| Compound | Space group | System | Functional | Remark | Surface formation energy [J/m^2] | expt. |
|---|---|---|---|---|---|---|
| VMn2Si | Fm-3m | (110) surface, 4.0 Å film | CHGNet 0.3.0 (machine-learned potential) | - | 1.49 | - |
| hexagonal palladium nickel silicide (PdNiSi) | P-62m, No. 189 | (10-10) facet, film thickness 10.7 Å | CHGNet 0.3.0 (machine-learned potential) | - | 1.01 | - |
| anti-CdI2-type Ag2F(11-20) | - | film thickness 4.6 Å | DFT (PBE) | - | 0.63 | - |
| hexagonal LiAg intermetallic | P6_3/mmc, No. 194 | (10-10) facet, film thickness 10.2 Å | DFT (PBE) | - | 0.66 | - |
| cotunnite-type BaI2(0 0 1) | - | film thickness 10.8 Å | rSCAN | doubtful: it includes the strain energy of another functional's geometry | 0.13 | - |
| hexagonal tantalum tungsten nitride (TaWN2) | P-6m2, No. 187 | (11-20) facet, film thickness 5.8 Å | r2SCAN+SOC | doubtful: it includes the strain energy of another functional's geometry | 2.43 | - |
| CsI3 | Pnma | (010) surface, 6.8 Å film | DFT-LDA | doubtful: it includes the strain energy of another functional's geometry | 0.12 | - |
| orthorhombic AgAu2 intermetallic | Immm, No. 71 | (0 1 0) facet, film thickness 4.1 Å | WC | doubtful: it includes the strain energy of another functional's geometry | 1.40 | - |
| monoclinic indium aluminum oxide (InAlO3) | Cc, No. 9 | (0 1 0) facet, film thickness 9.2 Å | PBE+D3 | doubtful: it includes the strain energy of another functional's geometry | 1.34 | - |
| alpha-SiZr(0 1 0) | - | film thickness 3.8 Å | DFT (PBE) | doubtful: it includes the strain energy of another functional's geometry | 1.89 | - |
| NbTiO4 | Cmmm | (010) surface, 10.2 Å film | DFT (PBE) | - | 0.47 | - |
| cubic PtIn2 intermetallic | Fm-3m, No. 225 | (1 1 1) facet, film thickness 14.9 Å | DFT (PBE) | - | 0.69 | - |
| trigonal manganese iron telluride (MnFeTe2) | P-3m1, No. 164 | (11-20) facet, film thickness 4.1 Å | DFT (PBE) | - | 0.32 | - |
| Co3Fe | Pm-3m | (111) surface, 4.0 Å film | MEAM (force field) | - | 2.09 | - |
| rhombohedral potassium neodymium telluride (KNdTe2) | R-3m, No. 166 | (11-20) facet, film thickness 4.6 Å | PET-OMat-S (machine-learned potential) | - | 0.32 | - |
| trigonal aluminum indium antimonide (Al5InSb6) | P31m, No. 157 | (10-10) facet, film thickness 6.5 Å | MACE-MPA-0 (machine-learned potential) | - | 0.41 | - |
| half-Heusler AsMnNi(1 1 0) | - | film thickness 8.0 Å | SevenNet-0 (machine-learned potential) | - | 1.15 | - |
| tetragonal rutile O2V(1 0 0) | - | film thickness 4.5 Å | r2SCAN meta-GGA | - | 0.92 | - |
| CoNiGeSi | Pmc21 | (010) surface, 5.8 Å film | DFT (PBEsol) | - | 2.27 | - |
| Ag(1 1 0) | - | film thickness 7.1 Å | EAM (force field) | - | 0.76 | Ag (Fm-3m): mean surface energy = 1.14 J/m² (crystal-vapor) |
| monoclinic O2Zr(0 1 0) | - | film thickness 7.9 Å | rigid-ion Morse (force field) | - | 3.82 | O2Zr (monoclinic, P21/c): mean surface energy = 1.9 J/m² (surface enthalpy, derived from calorimetric data) |
| orthorhombic WNb intermetallic | Cmmm, No. 65 | (0 1 0) facet, film thickness 18.2 Å | WC | doubtful: it includes the strain energy of another functional's geometry | 2.90 | - |
| orthorhombic lithium silver fluoride (LiAgF2) | Pmn2_1, No. 31 | (1 0 0) facet, film thickness 7.8 Å | PET-MAD-S 1.6 (machine-learned potential) | - | 0.44 | - |
| IrPdGe | P4/nmm | (100) surface, 5.8 Å film | r2SCAN meta-GGA | doubtful: it includes the strain energy of another functional's geometry | 1.58 | - |
| TiPtSi | F-43m | (110) surface, 4.2 Å film | PET-OMAD-S (machine-learned potential) | - | 2.13 | - |
| monoclinic lead tin selenide (Pb5SnSe6) | C2/m, No. 12 | (0 1 0) facet, film thickness 12.9 Å | PBE+rVV10L | doubtful: it includes the strain energy of another functional's geometry | 0.45 | - |
| Hf3TiC2N2 | P4mm | (110) surface, 11.4 Å film | DFT (PBE) | - | 1.43 | - |
| monoclinic Ge2HfSi2Ti(1 0 0) | C2, No. 5 | film thickness 4.4 Å | PET-OMat-S (machine-learned potential) | - | 1.18 | - |
| tetragonal titanium niobium nitride (TiNbN2) | I4_1/amd, No. 141 | (0 0 1) facet, film thickness 6.4 Å | DFT (PBEsol) | - | 1.54 | - |
| trigonal aluminum indium gallium antimonide (Al2InGa3Sb6) | P31m, No. 157 | (10-10) facet, film thickness 19.7 Å | PET-OMAD-S (machine-learned potential) | - | 0.50 | - |
| CaBe2CS | P3m1 | (11-20) surface, 5.1 Å film | PET-OMat-S (machine-learned potential) | - | 0.75 | - |
| rhombohedral CNTaTi(11-20) | R3m, No. 160 | film thickness 4.6 Å | r2SCAN meta-GGA | doubtful: it includes the strain energy of another functional's geometry | 3.34 | - |